DFT results

## Si-I, complex of the vacancy and a substitutional C atom, charge -1, spin 1/2, about Cs symmetry, nucleus: C with 3 Si at 1.86 Å, part of the defect, 4.35 Å from the atom with the most spin
r2SCAN on HSE06 geometries results
integrated spin magnetization in the atom's Voronoi volume: 0.026 electrons